HISS run on oxygen-vacancy–nitrogen complex near the interface of an amorphous HfO2 film on amorphous In3GaZn2O8, 0.5 Å into the a-In3GaZn2O8 from interface 1 (remark: one site in one model; a lower structure may be missing; the passivant doesn't stay bonded at the defect; includes a wider rearrangement of the stack; not checked against measurements) finished: passivation reaction energy (negative if exothermic) exchanging atoms with N2 molecules (Fermi level at mid-gap of amorphous In3GaZn2O8) = 0.34 eV, passivation reaction energy (negative if exothermic) from NH3, releasing 3/2 H2 (Fermi level at mid-gap of amorphous In3GaZn2O8) = 1.56 eV